Computed values

compound; case; method; remark; full width at half maximum of the emission band at 0 K for electron capture at charge +2 [eV]; emission bandwidth at 0 K for hole capture by a center of charge +1 [eV]
w-aluminum nitride; defect pair of an interstitial H atom and a Ti substitutional on Al, net spin 0 μB at charge +2 and 1 μB at charge +1, in a metastable form at charge +2; DD-r2SCAN; "one charge is never the lowest (negative U); the pair isn't bound at some charges; such values missed their lab check"; 0.63; 0.61